{"formula": "a-Ta₂O₅", "case": "reaction Ta-O + H2O → Ta-OH + H-O of one molecule with one Ta-O bond, at one 2.06 Å bond picked for a low transition state, with the attacked Ta bonded to 5 O, and the leaving O to 2 Ta at an angle of 139° to the bond, with the molecule beside it, before it reacts", "xc": "r2SCAN+rVV10", "remark": "a learned potential made the glass; other bonds change too", "Ta–O distance (attacked atom to leaving atom) [angstrom]": 2.08, "Ta(attacked)–O(molecule) distance [angstrom]": 2.87, "separation between the incoming molecule's O and the transferred H [angstrom]": 0.98, "r(leaving O···transferred H) [angstrom]": 2.25}